Calculated properties

hydroxylated (101) face of α-cristobalite SiO2 with 4.9 OH nm⁻² present as single silanols, band of the C-H stretch of CH bonded to two C and O (one mode per cell) at the reacting site after the step O-HfCl3* + iPrOH → O-HfCl2(OiPr)* + HCl (earlier: HfCl4 binds at O-H and loses Cl as HCl), supercell cross-section 1.6 nm² by r2SCAN+rVV10 (remark: the product may have lower forms) → mean internuclear distance r of the bonds taking part in the stretch 1.098 angstrom, Cartesian force constant of the bonded pair projected onto the bond axis 28.4 eV/Å²